optB88-vdW run on PtPdTe3Se [Cm] finished: density of states within about 0.4 eV of the Fermi level = 0.445 states/eV per atom
r2SCAN meta-GGA run on ordered V5In0.5Ga0.5 [C2/m], (100) in-plane biaxial strain of +2% finished: density of states within about 0.4 eV of the Fermi level = 0.987 states/eV per atom, energy relative to the unstrained cell = 10.31 meV/atom, mean in-plane stress, positive in tension = 5.485 GPa
vdW-DF-cx run on Au2GeTe3 [Cmc2_1] finished: density of states within about 0.4 eV of the Fermi level = 0.401 states/eV per atom
DFT (PBEsol) run on Hf2TiZr6Ag3 [Cmmm], biaxially strained by +3% in the (001) plane, cell otherwise fixed finished: density of states within about 0.4 eV of the Fermi level = 0.920 states/eV per atom, energy relative to the unstrained cell = 25.30 meV/atom, mean in-plane stress, positive in tension = 6.150 GPa
DFT-LDA run on Ni3Ga2Al [P4/mmm] finished: density of states within about 0.4 eV of the Fermi level = 0.460 states/eV per atom
r2SCAN meta-GGA run on Al6AsPS4 [C2/m] finished: density of states within about 0.4 eV of the Fermi level = 0.263 states/eV per atom
TM run on titanium monoselenide (TiSe) [P6_3/mmc] finished: density of states within about 0.4 eV of the Fermi level = 0.582 states/eV per atom
r2SCAN meta-GGA run on Sc6CuAuIn4 [I4/mmm] finished: density of states within about 0.4 eV of the Fermi level = 0.737 states/eV per atom
HISS run on Y2ScPt6Pd3 [C2/m] finished: density of states within about 0.4 eV of the Fermi level = 0.407 states/eV per atom
r2SCAN meta-GGA run on Rb2KPdCl2F4 [I4/m] finished: density of states within about 0.4 eV of the Fermi level = 0.276 states/eV per atom, highest zone-centre vibration of the computed cell = 494.1 cm⁻¹
r2SCAN meta-GGA run on ScTi [Pmma] finished: density of states within about 0.4 eV of the Fermi level = 1.357 states/eV per atom, shear modulus (Hill average) = 35.52 GPa, Young's modulus (Hill average) = 92.36 GPa, highest zone-centre vibration of the computed cell = 261.8 cm⁻¹, energy of mixing from Ti and Sc in the P63/mmc structure = 83.83 meV/atom, Poisson's ratio (Hill average) = 0.300
DFT (PBEsol) run on Ca2Zn2SiGe [C2/m] finished: density of states within about 0.4 eV of the Fermi level = 0.260 states/eV per atom, shear modulus (Hill average) = 44.31 GPa, Young's modulus (Hill average) = 105.6 GPa, highest zone-centre vibration of the computed cell = 327.4 cm⁻¹, energy of mixing from CaZnSi and CaZnGe in the P63/mmc structure = 0.049 meV/atom, Poisson's ratio (Hill average) = 0.192
PBEsol+SOC run on Co4Al3Ge [Pmmm] finished: density of states within about 0.4 eV of the Fermi level = 0.534 states/eV per atom, largest spin moment on one atom = 0.455 μB, largest orbital moment on one atom, in size = 0.015 μB
HISS run on LaZnCd [P6_3/mmc] finished: density of states within about 0.4 eV of the Fermi level = 0.702 states/eV per atom, highest zone-centre vibration of the computed cell = 155.0 cm⁻¹
HSE06 hybrid DFT run on Zn3Pt6CoNi2 [C2/m], at the lattice parameters of Mg3Pt6CoNi2 finished: density of states within about 0.4 eV of the Fermi level = 0.257 states/eV per atom, spin polarisation near the Fermi level = -19.51 %, largest spin moment on one atom = 2.608 μB
HSE06 hybrid DFT run on fluorite-type nickel disilicide finished: density of states within about 0.4 eV of the Fermi level = 0.231 states/eV per atom
DFT (PBEsol) run on Zr4Mo4Al3Ga [Amm2], (001) in-plane biaxial strain of +2.4% finished: density of states within about 0.4 eV of the Fermi level = 0.550 states/eV per atom, mean in-plane stress, positive in tension = 6.801 GPa
DFT (PBEsol) run on Sc3CoAl3Ge2 [P-62m] finished: density of states within about 0.4 eV of the Fermi level = 0.364 states/eV per atom
r²SCAN+rVV10 run on HfV2Mn [Immm] finished: density of states within about 0.4 eV of the Fermi level = 0.972 states/eV per atom
r2SCAN meta-GGA run on ScMnNiRh [Pmmm] finished: density of states within about 0.4 eV of the Fermi level = 0.321 states/eV per atom, spin polarisation near the Fermi level = -15.51 %, highest zone-centre vibration of the computed cell = 291.1 cm⁻¹, largest spin moment on one atom = 4.013 μB, energy of mixing from ScMnRh2 and ScMnNi2 in the P4/mmm structure = -26.06 meV/atom
DFT-LDA run on CdSnGe2As4 [I-4] finished: density of states within about 0.4 eV of the Fermi level = 0.429 states/eV per atom, highest zone-centre vibration of the computed cell = 242.2 cm⁻¹
PBEsol+U+SOC run on NiTeO [P4/nmm] (remark: doubtful: a missing or small moment may come from starting with too little spin, or none) finished: density of states within about 0.4 eV of the Fermi level = 0.623 states/eV per atom
r2SCAN meta-GGA run on Ba3SrCu2O4Se2 [I4mm] finished: density of states within about 0.4 eV of the Fermi level = 0.354 states/eV per atom, highest zone-centre vibration of the computed cell = 450.9 cm⁻¹, energy of mixing from Ba2CuO2Se and Sr2CuO2Se in the P4/mmm structure = 5.718 meV/atom
HSE06 hybrid DFT run on In2CuGa3O6 [C2/m], (001) in-plane biaxial strain of +1.5% finished: density of states within about 0.4 eV of the Fermi level = 0.156 states/eV per atom, energy relative to the unstrained cell = 4.980 meV/atom, mean in-plane stress, positive in tension = 4.259 GPa